ordered Hf0.5Zr0.5O2 [Pc, No. 7], Cu dopant on a Hf site, polar orthorhombic phase, Hf and Zr in alternate (001) planes, charge 0, spin 3/2, about C1 symmetry, nucleus: Zr with 7 O at 2.03 to 2.29 Å, 3.62 Å from the atom with the most spin / PBEsol on HSE06 geometries (remark: hardly checked against measurements for such a metal; a lower, rearranged state exists; the isotropic part is numerically unsure by about 3 MHz; the isotropic part lacks core polarization) / isotropic ⁹¹Zr hyperfine coupling a: -3.62 MHz
iridium [Fm-3m, No. 225], unsupported (111) film with a thickness of 0.67 nm, made, 3 atomic layers thick, top surface covered by an ordered nitrogen overlayer at 7.8 atoms nm⁻², T = 300 K, current ∥ [1-21] / PBEsol + non-self-consistent spin-orbit coupling on rescaled r2SCAN geometries (remark: not checked against measurements) / ballistic conductance per width (Fermi level shifted by -0.2 eV): 11.3 G₀/nm / ballistic conductance per width (Fermi level shifted by -0.1 eV): 11.5 G₀/nm / ballistic conductance per width (Fermi level shifted by +0.1 eV): 10.8 G₀/nm / ballistic conductance per width (Fermi level shifted by +0.2 eV): 10.1 G₀/nm
gas-phase dissociative ionization e⁻ + BCl(OiPr) → B(OiPr)⁺ + Cl + 2 e⁻ / B2GP-PLYP-D3(BJ)//ωB97X-D3(BJ) (remark: not checked against measurements) / thermochemical threshold energy at 0 K: 11.58 eV
a (100) superlattice of rutile TiO2 and SnO2, 1 and 3 cation planes in turn, stress-free, space group P2, the ideal rutile cell's axes, single domain at 0 K and fixed strain / GGA-PBEsol (remark: the same calculation in r2SCAN+rVV10 missed its lab check; undoped rutile TiO2 comes out much too soft) / mean static permittivity: 17.3 / static permittivity normal to the layers: 16.2 / static permittivity along a: 16.2 / static permittivity along b: 18.0 / static permittivity along c: 17.8
gaseous Ru(N2)⁻, doublet, anion of: (dinitrogen)ruthenium / B2GP-PLYP-D3(BJ)//ωB97X-D3(BJ) / electronic energy of the quartet relative to the doublet: 0.36 eV
Cl⁺ fragment ion production via e⁻ + BHCl → BH + Cl⁺ + 2e⁻ in the gas phase / r2SCAN-D4//ωB97X-D3(BJ) (remark: not checked against measurements) / thermochemical threshold energy at 0 K: 18.00 eV
gas-phase reaction [BPh3]2 → 2 BPh3 / ωB97M(2)//PBE0-D3(BJ) (remark: not checked against measurements; the dimer is a loose pair) / dissociation enthalpy at 298 K: 57.5 kJ/mol
Al(N(CH3)2)(acac) adsorbed on Al/Ni-terminated NiAl(110), acac: acetylacetonate / RPBE//rev-vdW-DF2 (remark: the same calculation in rev-vdW-DF2 missed its lab check) / formation energy (against Al(s), CH4(g), H2O(g), NH3(g) and H2(g)): 6.04 eV
MoHO2Br adsorbed on Mo(110) / r2SCAN+rVV10//rev-vdW-DF2 (remark: the same calculation in rev-vdW-DF2 missed its lab check; some starts fell apart, so it may be short-lived) / formation energy (against Mo(s), HBr(g), H2O(g) and H2(g)): -4.83 eV
α-cristobalite SiO2(101) surface with 4.9 single silanol groups per nm², C atom (in C4H10Al; bonded to 3 H and C; 2.7 Å above the adsorbate-free surface's top heavy atom) of the adsorbed product of the step O-H* + AlEt3 → O-AlEt2* + C2H6, adsorbed at a surface density of 0.61 × 10¹⁴ per cm² / r2SCAN+rVV10 (remark: the product may have lower forms) / bond length C-H: 1.09 Å / bond length C-C: 1.54 Å
the reaction AlH2Br* → AlH2* + Br* on Al-terminated Al3Ti(110) / rev-vdW-DF2 / Al-Br distance in the transition state (breaking bond): 3.07 Å / magnitude of the transition state's imaginary frequency (rigid slab): 40 cm-1 / net Bader charge on the adsorbate in the transition state: -1.23 e / zero-point correction to the forward barrier: -0.03 eV
gas-phase DEA pathway of SnH2(CF3) with SnH2⁻ as the ionic fragment and CF3 as the neutral fragment / PBE0-D3(BJ)//ωB97X-D3(BJ) (remark: not checked against measurements) / thermochemical threshold energy at 0 K: 0.38 eV
bare Si(100) p(2×2) surface with tilted dimers, Cl atom (bonded to Si of the surface) of reacted Si2Cl6 (split into Cl5Si2 (on Si) and Cl (on Si)), adsorbed at a surface density of 0.85 × 10¹⁴ per cm² / HSE06 ΔSCF on r2SCAN+rVV10 geometries (remark: not checked against measurements; other products may be lower) / core-level Cl 2p3/2 binding-energy shift (relative to Cl bonded to Si in gaseous Si2Cl6): -2.50 eV
fourth transition state in the aqueous cleavage of the Ge-O bond of GeF3-OSiH3 (a cluster model of SiGe's oxide) by OH⁻, 3 further explicit waters, etchant at 1 mol/L, associative path; at this point: Ge-O breaks / ωB97M-V/SMD//B3LYP-D4 / Ge-O Wiberg bond order (bond to the leaving group): 0.06 / intrinsic atomic orbital charge on the central Ge: 1.83 e / intrinsic atomic orbital charge on the leaving O: -0.92 e
the second transition state in the aqueous oxidation of the Si-Si bond of Si(OSiH3)2(SiH3)-SiH3 (a cluster model of silicon under its native oxide) by H2O2, 3 further explicit waters, etchant at 1 mol/L, multistep oxidation; at this point: Si-O forms, Si-Si breaks, O-O breaks and H transfer / ωB97M-V/SMD//B3LYP-D4 / Si-Si Wiberg bond order (bond to the leaving group): 0.65 / intrinsic atomic orbital charge on the central Si: 1.22 e / intrinsic atomic orbital charge on the leaving Si: 0.23 e
(0001)-oriented Ru with a (2×2) superstructure of hcp-bound O (one O per four surface Ru atoms), RuO4 adsorbed, 1.01 nm² supercell, gas pressure 10 Pa / transition-state theory on rev-vdW-DF2//r2SCAN+rVV10 (remark: not checked against measurements; a lower, reacted state exists) / log10 of the equilibrium fractional coverage by the intact molecule, ignoring reactions (250 °C): 0.0
amorphous TiO2 with 4.1 OH per 100 Å² of surface, reaction [C5H6N]* + Ru(tmm)(CO)3 → [C5H6N]Ru(tmm)(CO)2* + CO (Ru(tmm)(CO)3 = tricarbonyl(trimethylenemethane)ruthenium) at a full inhibitor layer of pyridine (bound by pyridine + H* → C5H6N*; 1.4 per nm²), 1.46 nm² surface unit cell / rev-vdW-DF2//r2SCAN+rVV10 (remark: not checked against measurements; a product has no bond to the surface, and might desorb; one patch of a glass that a learned potential made; other bonds change too; the reference layer relaxed to a lower form) / reaction energy (from the separated reactants to the adsorbed products): 1.18 eV / reaction energy (from the separated reactants to the separated products): 1.36 eV
surface decomposition of Al(CH3)2Cl* to Al(CH3)2* + Cl* on the Al termination of RuAl(100) / harmonic transition-state theory on r2SCAN+rVV10//rev-vdW-DF2 (remark: the same calculation in rev-vdW-DF2 missed its lab check on barriers) / log10 of the forward rate constant in s⁻¹ (200 °C): 6.0 / log10 of the forward rate constant in s⁻¹ (300 °C): 7.2 / log10 of the forward rate constant in s⁻¹ (400 °C): 8.1 / log10 of the backward rate constant in s⁻¹ (300 °C, per site at unit coverages): 11.9 / log10 of the reaction probability per collision from the gas (300 °C): 0.0
SiHF3 adsorbed on the Si-terminated CoSi2(111) surface / optB88-vdW//rev-vdW-DF2 (remark: the same calculation in rev-vdW-DF2 missed its lab check on binding energies) / harmonic free energy of adsorption at 10 Pa (200 °C): 0.83 eV / harmonic free energy of adsorption at 10 Pa (300 °C): 1.04 eV / harmonic free energy of adsorption at 10 Pa (400 °C): 1.25 eV
[Ru(H2O)6]³⁺(aq) + H2PO4⁻(aq) ⇌ [Ru(H2PO4)(H2O)5]²⁺(aq) + H2O, ligand, in any protonation state: phosphate / PBE0-D3(BJ)/SMD//B3LYP-D4 with 12 explicit outer waters (remark: the same calculation in ωB97M-V/SMD missed its lab check; the method's mean absolute error on like measurements is 2.2 log units) / log10 of the binding constant at 25 °C: 3.5
Sc-doped wurtzite AlN with Sc on 33.3% of cation sites, (0001) film, εxx = εyy = +1%, single SQS cell (Al32Sc16N48) / r2SCAN+rVV10 (remark: not checked against measurements) / lattice constant a: 3.294 Å / lattice constant c: 4.929 Å
amorphous Al3O3N, one H2 molecule, at one cell's bottleneck, in a ring of 5 Al, 2 N and 3 O atoms, centred 1.67 Å from the nearest atom of the undisturbed glass, closest contact H to O 1.71 Å / r2SCAN+rVV10 (remark: a learned potential made the glass; bonds of the glass change; for the intact gas, which may also react with the glass) / length of the hop over the barrier: 3.4 Å / largest net move of an atom of the glass in the hop over the barrier: 0.5 Å / barrier of that single hop from its shallower side (at coarser settings): 0.84 eV / barrier of that single hop from its deeper side (at coarser settings): 1.53 eV
aqueous-phase conversion of [Bi(H2O)8]³⁺ to [Bi(C2H3N3)(OH)(H2O)4]²⁺ by uptake of C2H2N3⁻ and loss of 3 H2O, ligand, in any protonation state: 1,2,4-triazole / ωB97M-V/C-PCM//B3LYP-D4 with no outer waters (remark: the same calculation in ωB97M-V/SMD missed its lab check) / log10 of the binding constant at 25 °C: 21.9
porous organosilicate glass (SiCOH) with two methyl groups to three Si (modelled as Si27C18O45H54), reaction Si-CH3 + H2 → Si-H + CH4 of one molecule with one Si-CH3 bond, at one 1.84 Å bond picked for a low transition state, with the attacked Si bonded to 3 O and 1 C, and the leaving C to 3 H and 1 Si at angles of 109°, 111° and 112° to the bond / rev-vdW-DF2 on r2SCAN+rVV10 geometries (remark: not checked against measurements; the glass is a bond-switching model) / energy of the molecule beside the bond before it reacts (relative to the free gas and the empty glass): -0.08 eV
a-In–Ga–Zn–O with cation ratio In:Ga:Zn = 4:2:3, O atom (bonded to 2 In and 2 Ga; to 1 In and 2 Ga without the defect; 3.97 Å from the defect) at an O vacancy (charge +2; the missing O was bonded to 1 In, 2 Ga and 1 Zn; nearest metals In at 2.2 Å, Ga at 2.2 Å, Ga at 2.4 Å, Zn at 3.1 Å and Ga at 3.2 Å) / r²SCAN (remark: such values missed their lab check; a learned potential made the glass; the structure isn't a minimum in HSE06) / quadrupole coupling C_Q of ¹⁷O: 3.78 MHz / field-gradient asymmetry η: 0.43
C–Na pair (neutral atoms, isolated), pair energy minus the sum of the isolated-atom energies, lowest state found / scalar-relativistic r2SCAN (remark: not checked against measurements) / interaction energy (0.7 Å apart): 65.90 eV / interaction energy (0.8 Å apart): 41.36 eV / interaction energy (0.9 Å apart): 27.12 eV / interaction energy (1 Å apart): 18.57 eV / interaction energy (1.1 Å apart): 13.05 eV / interaction energy (1.2 Å apart): 9.227 eV
Ta(N(CH3)2)5(NH) adsorbed on N-terminated ε-TaN(10-11) / RPBE//rev-vdW-DF2 (remark: the same calculation in rev-vdW-DF2 missed its lab check) / formation energy (against Ta(s), CH4(g), NH3(g) and H2(g)): 11.73 eV
gas-phase oxygen atom transfer reaction MoOCl4 + CO → MoCl4 + CO2 / transition-state theory with Eckart tunneling on PW6B95-D3(BJ)//ωB97X-D3(BJ) (remark: the same calculation in ωB97M-V missed its lab check on rates; needs a change of spin, so may be far slower; a far lower saddle may exist) / log10 of the rate constant in cm³ molecule⁻¹ s⁻¹ (100 °C, singlet path, high-pressure limit): -34.3 / log10 of the rate constant in cm³ molecule⁻¹ s⁻¹ (200 °C, singlet path, high-pressure limit): -30.0 / log10 of the rate constant in cm³ molecule⁻¹ s⁻¹ (300 °C, singlet path, high-pressure limit): -27.1 / log10 of the rate constant in cm³ molecule⁻¹ s⁻¹ (400 °C, singlet path, high-pressure limit): -25.0
near-interfacial V_O in an amorphous HfO2/InGa3Zn2O8 bilayer, both layers amorphous, depth in a-InGa3Zn2O8 = 0.7 Å, relative to interface 1 / r²SCAN (remark: one site in one model; a metastable level in HSE06; the glass itself may hold the carrier; includes a wider rearrangement of the stack; the same calculation in HSE06 missed its lab check) / transition level above valence band of amorphous InGa3Zn2O8 (+1/0): 1.46 eV
gas-phase reaction WF6 + cyclo[CH2SiH2CH2SiH2] → W(CH2SiH2CH2SiH2F)F5, second reactant: a molecular model of a carbosilane ring of two Si; surface modeled: a low-k organosilicate / transition-state theory with Eckart tunneling on ωB97M-V//ωB97X-D3(BJ) (remark: not checked against measurements) / log10 of the rate constant in cm³ molecule⁻¹ s⁻¹ (100 °C, high-pressure limit): -35.6 / log10 of the rate constant in cm³ molecule⁻¹ s⁻¹ (200 °C, high-pressure limit): -31.2 / log10 of the rate constant in cm³ molecule⁻¹ s⁻¹ (300 °C, high-pressure limit): -28.4 / log10 of the rate constant in cm³ molecule⁻¹ s⁻¹ (400 °C, high-pressure limit): -26.4
monoclinic hafnia [P21/c, No. 14], H interstitial adjacent to an Al dopant on a Hf site, charge -1, spin 1/2, about C1 symmetry, nucleus: O with 4 Hf at 2.12 to 2.28 Å, 2.16 Å from the atom with the most spin / r2SCAN on HSE06 geometries (remark: this charge is never the stable one) / net spin on the atom (in its Voronoi cell): 0.082 electrons
amorphous In-Ga-Zn oxide (In:Ga:Zn = 5:1:6), In atom (with a share of the trapped electrons; neighbours O at 2.07, 2.11, 2.16 and 2.29 Å; nearest metal Zn at 2.69 Å; 2.02 Å from the defect) at an O vacancy (charge 0; the missing O was bonded to 2 In and 2 Zn; nearest metals Zn at 1.7 Å, In at 1.8 Å, In at 2.0 Å, Zn at 2.4 Å and Zn at 3.1 Å) / HSE06 on r2SCAN geometries (remark: such values missed their lab check, which had only other elements; a learned potential made the glass) / quadrupole coupling C_Q of ¹¹⁵In: -218 MHz / field-gradient asymmetry η: 0.78